Simulation summary

We ran r²SCAN on carbon-site beryllium in 4H-SiC (lattice site of multiplicity 2 and Wyckoff letter a, bonded to 4 Si, bond lengths averaging 1.89 Å) (remark: the spin is unsure) and found that its on-site magnetic moment of Be in the 0 charge state, integrated over the PAW sphere is 0.41 Bohr magnetons and its on-site magnetic moment of Be in the -1 charge state, integrated over the PAW sphere is 0.22 Bohr magnetons.

When tin-site beryllium in tetragonal rutile SnO₂ is calculated with r²SCAN (remark: this charge state isn't settled), the on-site magnetic moment of Be in the +1 charge state, integrated over the PAW sphere is -0.01 Bohr magnetons.